Computed values

Crystal, Case, Theory, Remark, Result
S at the Σ9 (114)[1-10] symmetric tilt grain boundary in fcc Cu, one solute atom per 1.08 nm², r2SCAN, not checked against measurements, "free surface segregation energy E_seg (bulk Cu substitutional reference, as-cleaved solute site, exothermic negative) -1.89 eV"
Zr segregant at the Ta-terminated Cu(111)/WC-type TaN(0001) coincidence interface, "areal solute density 1/0.66 nm⁻², commensurate 4:3 surface cells, θ = 30°, ε(TaN) = -0.6%, -0.6%", r2SCAN, "not checked against measurements; an idealized interface, with no sites tried inside the TaN; the host has moments that may be an artifact; the conductor would break within itself first", free-surface segregation energy of a solute from a substitutional site in bulk Cu to the TaN fracture surface (negative if bound) -0.68 eV
W at the coincidence interface of Cu(111) with bcc Ta(110), "one solute atom per 0.78 nm², matched at 14:10 surface cells, rotated by 10.2°, Ta strained by 3.1% and -2.7%", r2SCAN, "not checked against measurements; an idealized interface, with no sites tried inside the Ta; the conductor would break within itself first", solute energy on the Ta cleavage surface minus that on a substitutional site in bulk Cu (negative means segregation) -0.28 eV
In at the coincidence interface of Cu(111) with Ta-terminated trigonal Ta2N(0001), "one solute atom per 0.72 nm², matched at 13:9 surface cells, rotated by 13.9°, Ta2N strained by -1.2% and -1.2%", r2SCAN, "not checked against measurements; an idealized interface, with no sites tried inside the Ta2N; the conductor would break within itself first", "E_seg^FS, solute from a bulk substitutional site in Cu to the Cu fracture surface (negative = binding) -1.23 eV"